We ran r2SCAN on SrCoGe₂ (space group R3̄m) and found that its width of the hyperbolic region is 0.00 eV and its average interband contribution to Im(ε) in the 800–2500 nm range is 24.